First-principles data

Formula; Space group; Method; Magnetic moment per atom [Bohr magnetons per atom]
BaMoSe3; P63/mmc; DFT (PBEsol); 0.26